Compound  System  Method  Remark  ΔE_B(Zn 1s, initial state) with respect to the pristine-film Zn average [eV]  Initial-state ΔBE(Zn 1s) vs. the same atom without the defect [eV]
InGaZnO4 in the amorphous phase  Zn atom (bonded to 3 O; to 4 O without the defect; 1.62 Å from the defect) at an O vacancy (charge 0; the missing O was bonded to 1 In, 1 Ga and 1 Zn; nearest metals Zn at 1.6 Å, Ga at 1.9 Å, In at 1.9 Å, Ga at 2.6 Å and Ga at 3.0 Å)  r²SCAN  not checked against measurements; a learned potential made the glass; with the core hole its sign may differ  0.57  0.82